DFT results

a free-standing (-111) film of 5 cation layers cut from monoclinic (P21/c) ZrO2, with 4 HF taken up on each face per 44 Å² cell by r2SCAN+rVV10 (remark: not checked against measurements; sensitive to the arrangement of H; the k-mesh can miss a band edge) -> E_ea relative to the bulk conduction-band edge (mean of both sides) 2.59 eV
a free-standing (-111) film of 5 cation layers cut from monoclinic (P21/c) Hf0.5Zr0.5O2, Hf and Zr in alternate planes, at +3% biaxial strain, bare by one-shot HSE06 on r2SCAN+rVV10 orbitals and geometries (remark: not checked against measurements; the k-mesh can miss a band edge) -> E_ea relative to the bulk conduction-band edge (mean of both sides) 2.25 eV
a free-standing (10-10) film of 6 cation layers cut from wurtzite (P63mc) AlN, 2×1 cell, with 1 H2O taken up on each face per 31 Å² cell by one-shot HSE06 on r2SCAN+rVV10 orbitals and geometries (remark: not checked against measurements; sensitive to the arrangement of H; the k-mesh can miss a band edge) -> E_ea relative to the bulk conduction-band edge (mean of both sides) -0.29 eV
freestanding nanosheet of polar Pmn2_1-phase HfO₂ with (100) faces and 3 cation layers, indices based on a 3.4 × 5.1 × 3.8 Å unit cell, bare surfaces by one-shot HSE06 on r2SCAN+rVV10 orbitals and geometries (remark: not checked against measurements; it may have no barrier to the lower form; only metastable; the k-mesh can miss a band edge) -> E_ea relative to the bulk conduction-band edge (mean of both sides) 1.24 eV
(001) slab in vacuum with 5 cation layers cleaved from bulk θ-Al₂O₃ (space group C2/m), indices based on a 11.8 × 2.9 × 5.6 Å unit cell, bare surfaces by r2SCAN+rVV10 (remark: not checked against measurements; the k-mesh can miss a band edge) -> bulk-based electron affinity of the surface with the higher vacuum level 2.99 eV, electron affinity from the bulk CBM at the surface with the lower vacuum level 2.65 eV
6-cation-layer brookite TiO₂(001) slab in vacuum, top and bottom surfaces each with 1 H₂O added per 50 Å², Miller indices of the 9.2 × 5.4 × 5.1 Å cell by one-shot HSE06 on r2SCAN+rVV10 orbitals and geometries (remark: not checked against measurements; sensitive to the arrangement of H; one-shot gaps come out too wide in this compound; the k-mesh can miss a band edge) -> E_ea relative to the bulk conduction-band edge (mean of both sides) 4.02 eV
unsupported (100) thin film of β-phase (C2/m) Ga₂O₃ with a thickness of 6 cation layers, 2×1 slab supercell, top and bottom each binding 1 H₂O per 35 Å² cell, (hkl) in the 12.2 × 3.0 × 5.8 Å setting by one-shot HSE06 on r2SCAN+rVV10 orbitals and geometries (remark: not checked against measurements; sensitive to the arrangement of H; the k-mesh can miss a band edge) -> E_ea relative to the bulk conduction-band edge (mean of both sides) 3.27 eV
free-standing (100) film of 8 cation layers cut from body-centred tetragonal (P42/mnm) ZnO, indices based on a 5.5 × 5.5 × 3.3 Å unit cell, bare surfaces by r2SCAN+rVV10 (remark: not checked against measurements; the k-mesh can miss a band edge) -> E_ea relative to the bulk conduction-band edge (mean of both sides) 4.92 eV
10-cation-layer rutile (P42/mnm) SnO₂(100) slab in vacuum, zero adsorbate coverage by one-shot HSE06 on r2SCAN+rVV10 orbitals and geometries (remark: not checked against measurements; a one-shot gap may be too wide; the k-mesh can miss a band edge) -> mean electron affinity of the two faces 6.26 eV, computed bandgap (counting any surface states) 3.0 eV